Calculated properties

CHGNet 0.3.0 (machine-learned potential) gives TiTa2Nb3 (P4/mmm) (+1.5% uniaxial strain along [110]) an E(ε) − E(0) of 0.579 meV/atom and a uniaxial tensile stress (negative in compression) of 0.677 GPa.
DFT (r2SCAN) gives fluorite calcium fluoride (-0.75% uniaxial deformation along [110]) an E(ε) − E(0) of 0.246 meV/atom and a uniaxial tensile stress (negative in compression) of -0.781 GPa.
BEEF-vdW gives w-aluminum nitride (+3.38% [0001]/[11-20] shear strain) an E(ε) − E(0) of 4.368 meV/atom and a shear stress of 3.886 GPa.
DFT (r2SCAN) predicts that ordered Mg0.5Zn0.5Se0.5Te0.5 (R3m, #160) ((0001) plane strained biaxially by -1.6%) has an E(ε) − E(0) of 4.802 meV/atom and a mean biaxial stress (tension positive) of -1.729 GPa.
r2SCAN+rVV10 gives WMo3Se8 (P-6m2) (+1.5% uniaxial strain along [11-20], other dimensions held) an E(ε) − E(0) of 2.641 meV/atom and a uniaxial tensile stress (negative in compression) of 2.682 GPa.
r2SCAN+D3(BJ) gives Ba3MoO6 (C2/m) (+1% biaxial strain in the (010) plane) an E(ε) − E(0) of 1.713 meV/atom and a mean biaxial stress (tension positive) of 1.617 GPa.
PET-OMat-S (machine-learned potential) gives Ta2SrBa3O9 (P-3m1, #164) ((10-10) plane strained biaxially by +2.4%) an E(ε) − E(0) of 8.665 meV/atom and a mean biaxial stress (tension positive) of 3.460 GPa.
DFT (PBEsol) predicts that ordered CdSn0.5Si0.5P2 (I-4, #82) ((110) plane strained biaxially by -1.2%) has an E(ε) − E(0) of 2.783 meV/atom and a mean biaxial stress (tension positive) of -1.628 GPa.
DFT (PBEsol) predicts that magnesium germanium nitride (P3m1, #156) (uniaxially strained by -3% along [0001], zero transverse strain) has an E(ε) − E(0) of 9.940 meV/atom and a uniaxial tensile stress (negative in compression) of -8.660 GPa.
MACE-MPA-0+D3(BJ) (machine-learned potential) predicts that NbBiBa2O6 (C2/m, #12) (-0.8% uniaxial deformation along [001]) has an E(ε) − E(0) of 0.478 meV/atom and a uniaxial tensile stress (negative in compression) of -1.184 GPa.
DFT (PBEsol) gives zirconium germanate (Cmmm, #65) ((001) plane strained biaxially by -3%) an E(ε) − E(0) of 24.55 meV/atom and a mean biaxial stress (tension positive) of -12.15 GPa.
SevenNet-0 (machine-learned potential) predicts that RbAsS2 (Cc, #9) (under biaxial strain of +2% in the (010) plane, other dimensions fixed) has an E(ε) − E(0) of 2.428 meV/atom and a mean biaxial stress (tension positive) of 0.520 GPa.
PET-OMAD-S (machine-learned potential) predicts that palladium diselenide (Pa-3, #205) (under biaxial strain of +2.25% in the (001) plane, other dimensions fixed) has an E(ε) − E(0) of 10.94 meV/atom and a mean biaxial stress (tension positive) of 3.775 GPa.
DFT (PBEsol) predicts that AlBN2 (P3m1, #156) (+4.5% [11-20]/[1-100] shear strain) has an E(ε) − E(0) of 6.930 meV/atom and a shear stress of 5.857 GPa.
MACE-MPA-0 (machine-learned potential) gives Y2RuNiZn (Imm2) (+2% biaxial strain in the (001) plane) an E(ε) − E(0) of 6.063 meV/atom and a mean biaxial stress (tension positive) of 2.413 GPa.
DFT (r2SCAN) gives ordered Sc0.75Al0.25N (Pm-3m, #221) ((001) plane strained biaxially by +3%) an E(ε) − E(0) of 24.48 meV/atom and a mean biaxial stress (tension positive) of 11.51 GPa.